| compound | symmetry | theory | remark | result |
|---|---|---|---|---|
| Ca2CdP2 | P3m1 | DFT-PBEsol | - | lowest optical phonon at the zone centre (negative if imaginary) 114.5 cm⁻¹ |
| Ni2CuSn | P63/mmc | DFT-HSE06 | without LO-TO splitting | highest zone-center phonon frequency 249 cm⁻¹ |
| BaSrI2Cl2 | R3m | r2SCAN+D3(BJ)-ATM | - | mean electron effective mass 0.80 electron masses |
| TaIrSi | F-43m, #216 | PET-MAD-S 1.6 (machine-learned potential) | - | shear modulus (Hill average) 90.98 GPa; Young's modulus (Hill average) 238.2 GPa; elastic constant C11 297.1 GPa; elastic constant C12 163.8 GPa; elastic constant C44 112.1 GPa; Poisson's ratio (Hill average) 0.309 |
| BaSn2I6 | R-3m | r2SCAN+rVV10 | - | density 4.769 g/cm³; mean distance to the nearest neighbour 3.273 Å; lattice constant a 4.666 Å; lattice constant c 62.93 Å; mean distance from the Sn site to its 6 nearest neighbours 3.215 Å |
| BiSc3Te6 | R3m, #160 | rVV10 | doubtful: the gap is so narrow that the bands may be inverted | mean electron effective mass 0.63 electron masses |
| MgHg2Te3 | Cmc2_1, #36 | DFT-HSE06 | - | lowest optical phonon at the zone centre (negative if imaginary) 23.14 cm⁻¹ |
| SrZn2As2 | P-3m1, #164 | DFT-HSE06 | - | calculated band gap 1.17 eV |